## VW3 [Fm-3m]
anisotropic Eliashberg theory in r2SCAN results
Tc within anisotropic Migdal-Eliashberg theory at the r2SCAN level: 0.0 K

## Ag3PSe4 [Pmn21]
DFT-r2SCAN results
volume: 24 Å³/atom

## tetragonal Li2CdGeSe4 [#82]
AFQMC on cohesion (with the RPA's size correction) results
AFQMC cohesive energy: 3.249 eV atom⁻¹
relative correlation contribution to the cohesive energy: 39 %

## anti-Ruddlesden-Popper Ba4Bi2O, gap: HSE06, wavelength: 589, thickness: 500
r2SCAN with spin-orbit coupling, by independent particles and with the shift to HSE06's gap results
spread of the absorption onset energy E_onset between polarisations (with SOC): 0.60 eV
absorption coefficient α at λ = 589 nm (SOC included): 25.82 per μm
solar cell efficiency limit η_max at 500 nm absorber thickness including spin-orbit interaction: 15.3 %
high-frequency dielectric constant in the independent-particle approximation with spin-orbit coupling: 9.78

## orthorhombic Hg2CdS3 [#36]
r2SCAN+rVV10 results
ρ_calc: 6.64 g/cc
energy above the convex hull of competing phases: 32 meV/atom
cohesive energy (E_coh): 2.40 eV atom⁻¹

## ZrMn6Ga2Sn4 [P6/mmm]
DFT-r2SCAN results
ρ_calc: 7.37 g/cc
energy above the convex hull of competing phases: 13 meV/atom
cohesive energy (E_coh): 3.56 eV atom⁻¹
DOS(EF): 0.46 per eV per atom

## monoclinic KLiBeO2 [#15]
DFT-r2SCAN results
bulk modulus B: 87 GPa

## monoclinic La2SnTe(24-1) surface [#15]
r2SCAN+rVV10 results
work function: 3.6 eV

## tetragonal SrNi4Sn2 [#140]
DFT-r2SCAN results
E_form: -0.3 eV atom⁻¹

## Zr2MoIn [Fm-3m], double counting: fixed, bands: pbesol, kelvin: 600
PBEsol+DMFT at 600 K with a fixed double counting results
magnetic-ion contribution to the states at the poorer edge of the DMFT gap (0 if there is no gap or a wide band sets it): 0.00 %

## BaSr2MgSi2O8 [P-3m1]
diffusion Monte Carlo on cohesion (with LDA's fixed nodes) results
DMC cohesive energy: 6.04 eV atom⁻¹

## Sr6HfSe8 [Fm-3m]
G₀W₀@r2SCAN (with r2SCAN's spin-orbit coupling added) results
calculated direct QP gap (G₀W₀+SOC): 3.62 eV
calculated minimum direct gap minus fundamental gap from G0W0 with spin-orbit coupling: 0.00 eV

## tetragonal Mn4FeAl5 [#123]
PBEsol+DMFT at 600 K with a fixed double counting, paramagnetic results
Eg (DMFT, paramagnetic): 0.0 eV
max. local √⟨m_z²⟩ (DMFT): 2.98 Bohr magnetons
long-time μ_loc (DMFT): 2.58 Bohr magnetons

## orthorhombic La2AgAuCd(131) surface [#65]
DFT-r2SCAN results
γ_surf: 0.8 J m-2

## YInO3 [P63cm]
DFT-r2SCAN results
ρ_calc: 5.96 g/cc
energy above the convex hull of competing phases: 4 meV/atom
cohesive energy (E_coh): 5.85 eV atom⁻¹

## BiMnO3 [Pnma]
PBEsol+DMFT at 600 K results
magnetic-ion contribution to the states at the poorer edge of the DMFT gap (0 if there is no gap or a wide band sets it): 0.00 %